La2Ge2Se (R-3m, rhombohedral), external pressure of 8 GPa | DFT-LDA | D(E) averaged from about 0.2 eV below to about 0.2 eV above EF: 0.330 states/eV per atom
CsScTe2 (P63/mmc) | r2SCAN+D3(BJ) | lowest ω_opt(Γ) (< 0 if imaginary): 32.52 1/cm | average ε∞: 7.038 | mean long-wavelength refractive index: 2.653